Computed values

When a neutral missing Se atom (V_Se) in ordered PbSe0.5Te0.5 in I41/amd (32-atom supercell, elemental reference states) is calculated with r2SCAN+rVV10 (remark: doubtful), the formation energy is 2.9 eV.

When a neutral Fe vacancy (next to 6 Fe and 2 Rh) in Fe7Rh in Im-3m (32-atom cell) is calculated with PBEsol, the density of states within about 0.4 eV of the Fermi level is 0.970 states/eV per atom, the spin polarisation near the Fermi level is 9.56 %, the net spin moment of the cell is 68.86 μB and the largest spin moment on one atom is 2.553 μB.